Calculated properties

Rb2RuBr6 (rubidium ruthenium bromide) in Fm-3m, no. 225; DFT-PBEsol; volume per atom: 30 A^3/atom